Calculations on Mo₃TaS₆Se₂ (No. 6) ((001) in-plane biaxial strain of -1%) with PBE+D3(BJ) yield a volume per atom of 17.9 Å³/atom.
Calculations on Zn₄SSeTe₂ (No. 111) with PET-OMat-S+D3(BJ) (machine-learned potential) yield a bulk modulus B of 56 GPa.
With revPBE, we obtain for Mn₂Sr₃Ba₃N₆ (No. 174) a magnetization M of 0.15 μB per atom.
Calculations on FeSeS (No. 31) with GGA-PBEsol yield a unit-cell edge length a of 3.454 Å, a unit-cell edge length b of 4.565 Å, a unit-cell parameter c of 5.529 Å, a crystal density of 6.357 g cm⁻³, a mean distance to the closest neighbouring atom of 2.251 Å and a shortest S nearest-neighbour distance of 2.219 Å.
Calculations on HfW₃Se₆Te₂ (No. 25) with PBE+D3(BJ) yield a crystal density of 9.247 g cm⁻³, a mean distance to the closest neighbouring atom of 2.598 Å, a unit-cell edge length a of 3.403 Å, a unit-cell edge length b of 13.05 Å, a unit-cell parameter c of 5.900 Å and a mean Hf-site bond distance (CN = 6) of 2.693 Å.
With GGA-PBEsol, we obtain for β-diniobium nitride (No. 162) a volume per atom of 13.2 Å³/atom.
With GGA-PBEsol, we obtain for MgBaK₂P₂O₈ (No. 164) ((0001) in-plane biaxial strain of -0.5%) a volume per atom of 13.0 Å³/atom.
Calculations on KCu2NbSe4 (Ama2) (at 1 GPa) with SCAN yield a CBM effective mass of 1.43 m₀.
With revPBE, we obtain for Li₈Te₃O (No. 221) a theoretical Eg of 1.61 eV.
Calculations on FePtCoNi (Pmmm) with GGA-PBE yield a volume per atom of 12.5 Å³/atom.
Calculations on MoSi2-type AlAu₂ (uniaxial strain ε = -1% along [001]) with EAM (force field) yield a volume per atom of 17.3 Å³/atom.
Calculations on GaZnHgAs₂ (No. 10) with GGA-PBE yield a heat of formation of 0.10 eV atom⁻¹.